Simulation summary

* ScRh3 [Pm-3m], (311) surface, 3.5 Å film: r2SCAN meta-GGA density of states within about 0.2 eV of the Fermi level 1.610 states/eV per atom
* Hf3Ir2CuAl3 [P-62m], (10-10) surface, 18.6 Å film: HSE06 hybrid DFT density of states within about 0.2 eV of the Fermi level 0.272 states/eV per atom
* Ti2TaNbN4(100) slab [I4/mmm], 10.8 Å film: r2SCAN meta-GGA density of states within about 0.2 eV of the Fermi level 0.424 states/eV per atom
* Co2Pt3Cu [P4/mmm], (101) surface, 5.2 Å film: r2SCAN meta-GGA density of states within about 0.2 eV of the Fermi level 0.782 states/eV per atom, spin polarisation near the Fermi level -36.26 %, largest spin moment on one atom 2.276 μB